* alpha-Al2O3 (R-3c), vacancy of Al, net spin 3 μB at charge +2 and 2 μB at charge +1: DD-r²SCAN (remark: the same atoms are lower as another defect; such barriers missed their lab check, and real ones can be far lower) Marcus-theory energy barrier to hole capture, initial charge +1 0.00 eV
* α-quartz SiO2 (P3221), interstitial Fe, net spin 3 μB at charge +1 and 4 μB at charge 0, in a metastable form at charge +1: r2SCAN (remark: the spin is unsure; one vibration describes it poorly; from an extrapolated curve; such barriers missed their lab check, and real ones can be far lower) Marcus electron-capture barrier, q = +1 0.15 eV, Marcus-theory energy barrier to hole capture, initial charge 0 0.75 eV
* silicon (Si), interstitial Fe (Fe_{i}), total spin moment of 3 μB in the +1 charge state and 2 μB in the 0 charge state: r2SCAN (remark: this level is far from its measurements; such barriers missed their lab check, and real ones can be far lower) Marcus electron-capture barrier, q = +1 0.95 eV, Marcus-theory energy barrier to hole capture, initial charge 0 0.01 eV
* monoclinic HfO2 (P21/c), interstitial Ir, net spin 2 μB at charge +5 and 1 μB at charge +4: r2SCAN (remark: an unsure charge correction; one charge would lose its carrier to a band; the host also self-traps holes; from an extrapolated curve; such barriers missed their lab check, and real ones can be far lower) Marcus-theory energy barrier to hole capture, initial charge +4 0.48 eV